First-principles data

crystal, space group, case, functional, remark, result
Ir-Sn compound Ir₇Sn, "Fm3̄m, No. 225", +2.4% uniaxial strain parallel to [110], HSE12, -, density of states within about 0.2 eV of the Fermi energy 0.452 states/eV per atom
CBrN, "R3m, No. 160", -, HSE06+D3, -, calculated min. direct gap 6.975 eV; orientationally averaged effective hole mass (harmonic average) 1.852 m_e
Zr-Ti-Ta-Bi compound Zr₄Ti₂TaBi, "Amm2, No. 38", -, DFT (PBEsol), -, cell volume per atom 20.4 A^3/atom
Co₃NiGe₄ (cobalt nickel germanide), "Pm, No. 6", -, DFT (PBEsol), -, cell volume per atom 12.8 A^3/atom
TiSnS₂Se₂, "C2/m, No. 12", biaxially strained by +0.8% in the (100) plane, HSE06 hybrid DFT, -, calculated band gap 0.00 eV
delta-Al₃Ni₂, -, -, rSCAN, -, density of states within about 0.2 eV of the Fermi energy 0.240 states/eV per atom
In₂Si₂P₃Br₃, -, nanosheet, HSE06 hybrid DFT, doubtful, CBM depth below vacuum 3.81 eV
KMoOsO6, P-31m, -, r2SCAN meta-GGA, -, volumetric mass density 5.044 g cm⁻³; ⟨d_NN⟩ 2.025 Å; a-axis lattice constant 5.302 Å; length of lattice vector c 11.39 Å